Calculated properties

Formula & Symmetry & Case & Functional & Remark & Mean Hg-site bond distance (CN = 2) [Å] \\
\hline
InHgO & Cmme, no. 67 & 9 GPa & PBEsol & doubtful & 2.165 \\
Hg2PbP2 & Cmcm, no. 63 & - & PBEsol & doubtful & 2.805 \\